1. clean TiN(100) surface, reaction [C5HF6O2]* + Mo(CO)6 → [C5HF6O2]Mo(CO)5* + CO at a full inhibitor layer of hexafluoroacetylacetone (enol) (bound by Hhfac → C5HO2F6* + ½ H2; 2.8 per nm²), less one molecule per cell,, in-plane cell area 1.78 nm²: r2SCAN+rVV10 (remark: not checked against measurements; from a constrained structure, not a true saddle; its electronic state is in doubt) transition-state energy relative to the separated reactants 2.17 eV, activation energy from the adsorbed state 2.97 eV
2. aminated (001) surface of monoclinic HfO2 with bridging NH2 and OH densities of 3.8 and 3.8 nm⁻², respectively, reaction O-H* + HfCl4 → O-HfCl3* + HCl at a full inhibitor layer of aniline (bound by aniline + NH2* → C6H6N* + NH3; 3.8 per nm²), in-plane cell area 1.06 nm²: optB88-vdW//r2SCAN+rVV10 (remark: not checked against measurements; the slab has a lower form) energy of the separated products relative to the separated reactants -0.09 eV